Simulation summary

* free-standing (-101) slab of monoclinic (P21/c) Hf0.5Zr0.5O2 with 8 cation layers, alternating Hf and Zr planes, 2 H2O adsorbed per 35 Å² cell on each surface: r2SCAN+rVV10 (remark: not checked against measurements) average bond length in cation layer 1 from the surface (averaged over both surfaces) 2.119 Å, average bond length in cation layer 2 from the surface (averaged over both surfaces) 2.135 Å, average bond length in cation layer 3 from the surface (averaged over both surfaces) 2.134 Å, average bond length in cation layer 4 from the surface (averaged over both surfaces) 2.134 Å
* bare (0001) surface of α-Al2O3, etch step *Al + *OH + HF(g) → *Al-F + H2O(g) (HF turning OH into H2O; once the site has reacted with 1 HF), 1.37 nm^2 surface supercell: HSE06-D3(BJ)//r2SCAN+rVV10 (remark: not checked against measurements) ΔE_ads before reaction (negative if bound) -0.63 eV, lowest reaction energy found among the sites, separated reactants to separated products -0.04 eV